First-principles data

According to WC, BiMgTl (P4/nmm) (remark: doubtful: it includes the strain energy of another functional's geometry) has an enthalpy of formation of -0.15 eV per atom.

At the PET-OMat-S (machine-learned potential) level, Mg₃La (Fm3̄m) shows an enthalpy of formation of -0.13 eV per atom. Measurements on Mg3La (Fm-3m) find a formation enthalpy of -51.7 kJ/mol (DO3).

At the r²SCAN level, HfZrTi2N4 (I-4m2) shows an enthalpy of formation of -1.89 eV per atom.

According to PET-OMAD-S (machine-learned potential), PbPdHf (F4̄3m) has an enthalpy of formation of -0.47 eV per atom.

According to PET-OMat-S (machine-learned potential), AlB2-type ZrB2 (P6/mmm) has an enthalpy of formation of -0.99 eV per atom. In experiments on it, the formation enthalpy is -324 kJ/mol (298 K).

According to PBEsol, CdTl₂Ca₃ (P3̄m1) has an enthalpy of formation of -0.46 eV per atom.

According to PBEsol, IrRh3Al4 (Im-3m) has an enthalpy of formation of -1.05 eV per atom.

According to PBE+D4, ZnBa₂N₂ (I4/mmm) has an enthalpy of formation of -0.57 eV per atom.

At the PET-OMAD-S (machine-learned potential) level, Ba2SrAl3Si3H3 (R3) shows an enthalpy of formation of -0.47 eV per atom.

According to PBE, Nb2TiC3 (P-3m1) has an enthalpy of formation of -0.73 eV per atom.

At the PBEsol level, ZrHf₂C₃ (P3̄m1) shows an enthalpy of formation of -0.98 eV per atom.

At the PBEsol level, rocksalt hafnium nitride shows an enthalpy of formation of -1.95 eV per atom. In experiments on it, the formation enthalpy is -368.84 kJ/mol, or -1.9114 eV/atom (298 K).